Simulation summary

formula	symmetry	case	theory	result
baddeleyite-type titanium(IV) oxide	P21/c	-1.6% biaxial strain in the (001) plane	DFT-PBEsol	longest distance from O to its first shell of neighbours 2.139 Å; strain normal to the (001) plane 1.317 %
C1 O6 Si2	C2	+1% uniaxial strain along [010]	DFT-PBE	longest distance from O to its first shell of neighbours 1.624 Å; mean transverse strain -0.255 %
LaYAl2O6	Imm2	-	DFT-PBE	longest distance from O to its first shell of neighbours 1.949 Å
O10 Ta3 V1	Pm	at 6 GPa	DFT-PBEsol	longest distance from O to its first shell of neighbours 2.152 Å; change in volume -3.303 %